At the r2SCAN meta-GGA level, Sr2CrMoO6 (I4/mmm) shows a formation energy of -2.8 eV/atom.
According to r²SCAN+rVV10, magnesium hexafluorostannate (R-3, No. 148) has a formation energy of -3.2 eV/atom.
According to r²SCAN+rVV10, Ag$_{5}$Fe$_{3}$Ga$_{2}$S$_{10}$ (Pm, No. 6) has a formation energy of -0.5 eV/atom.
According to HSE06 hybrid DFT, NiMnF$_{4}$ (P-42$_{1}$m, No. 113) has a formation energy of -2.7 eV/atom.
At the r2SCAN meta-GGA level, Y6Pt7As5 (P-62m) shows a formation energy of -1.3 eV/atom.
At the r2SCAN meta-GGA level, LaCrGe3 (P63/mmc) shows a formation energy of -0.5 eV/atom.
At the r2SCAN meta-GGA level, La$_{3}$MnO$_{3}$NTe (P4/nmm, No. 129) shows a formation energy of -2.7 eV/atom.
According to r²SCAN+rVV10, Cs2TeCl4F2 (I4/mmm) has a formation energy of -1.9 eV/atom.
At the r²SCAN+rVV10 level, Pb2CuO2Br (C2/m) shows a formation energy of -1.0 eV/atom.
At the r²SCAN+U level, FeSc$_{2}$O$_{4}$ (I4$_{1}$/amd, No. 141) shows a formation energy of -3.2 eV/atom.
At the r2SCAN meta-GGA level, Eu$_{3}$(OH)F$_{5}$ (Cm, No. 8) shows a formation energy of -3.5 eV/atom.
At the r2SCAN meta-GGA level, TiVNi (Cmcm) (no spin) shows a formation energy of -0.2 eV/atom.
According to r2SCAN meta-GGA, GdPaO$_{4}$ (I4$_{1}$/amd, No. 141) has a formation energy of -4.0 eV/atom.
At the r2SCAN meta-GGA level, GdYSc$_{4}$Al$_{4}$ (P-42$_{1}$m, No. 113) shows a formation energy of -0.4 eV/atom.
At the LAK level, ordered Sr$_{1.5}$Ca$_{1.5}$P$_{2}$ (P3m1, No. 156) shows a formation energy of -1.3 eV/atom.
At the r2SCAN meta-GGA level, BaAlSn (P3m1, No. 156) shows a formation energy of -0.6 eV/atom.
At the r²SCAN+U level, Pb$_{2}$Fe$_{3}$O$_{6}$Cl (P-1, No. 2) shows a formation energy of -1.5 eV/atom.
At the HSE06 hybrid DFT level, NaCu2P (R-3m) shows a formation energy of -0.2 eV/atom.
According to r2SCAN meta-GGA, Zr2Fe3Ni (R-3m) has a formation energy of -0.2 eV/atom.
According to r²SCANh, KNaLu$_{2}$O$_{4}$ (R-3m, No. 166) has a formation energy of -3.0 eV/atom.
At the GGA-PBE level, cubic thallium hexafluorosilicate shows a formation energy of -2.6 eV/atom.
According to r²SCAN+rVV10, KBaBiSnTe$_{5}$ (Cmc2$_{1}$, No. 36) has a formation energy of -0.9 eV/atom.
At the r²SCAN+rVV10 level, Cu$_{3}$MoCl$_{6}$ (P31m, No. 157) shows a formation energy of -0.8 eV/atom.
According to r²SCAN+rVV10, Sb2Te2S (P21/m) has a formation energy of -0.2 eV/atom.
According to r²SCAN+rVV10, palladium(II) chloride (P2$_{1}$/c, No. 14) has a formation energy of -0.6 eV/atom. In the lab, PdCl2 (phase not stated) shows a formation enthalpy of -198.7 kJ/mol, or -0.6865 eV/atom (298 K).
According to r2SCAN meta-GGA, LaPtBe$_{4}$ (P-6m2, No. 187) has a formation energy of -0.2 eV/atom.
According to r2SCAN meta-GGA, La3Mn2Si2H4 (I4/mmm) has a formation energy of -0.7 eV/atom.
At the r2SCAN meta-GGA level, KBiSiO$_{5}$ (P321, No. 150) shows a formation energy of -1.9 eV/atom.
According to GGA-PBE, lanthanum lutetium oxide (R-3c, No. 167) has a formation energy of -3.4 eV/atom.
According to GGA-PBE, Li$_{2}$YAl (Cmcm, No. 63) has a formation energy of -0.1 eV/atom.
According to r²SCAN+U, Li3Fe2CrO6 (C2/m) has a formation energy of -2.1 eV/atom.
According to r2SCAN meta-GGA, KTmPt4 (F-43m) has a formation energy of -0.7 eV/atom.